Task: estimate the GGA-PBEsol result for a neutral scandium-on-bismuth antisite defect (Sc<sub>Bi</sub>) in hexagonal Sc<sub>10</sub>Ga<sub>3</sub>Bi<sub>3</sub> (space group P-62m) (32 atoms/cell).
Answer: mean density of states in a window of roughly ±0.4 eV centred on E<sub>F</sub> 0.960 states/eV per atom

Q: What does PET-OMat-S (machine-learned potential) give for a (001)-oriented surface of orthorhombic AgSn<sub>2</sub>Bi (space group Cmcm) (d<sub>slab</sub> = 17.1 Å)?
A: The surface energy σ is 0.41 J/m^2.

Q: What does HISS give for La2S3 (space group C2/m)?
A: The computed band gap E<sub>g</sub> is 3.35 eV.
As measured, La2S3 (phase not stated) has a band gap of 2.77 eV.

Q: What does OFR2 give for PtNi3GeSi3 (space group R3)?
A: The mean density of states in a window of roughly ±0.4 eV centred on E<sub>F</sub> is 0.399 states/eV per atom.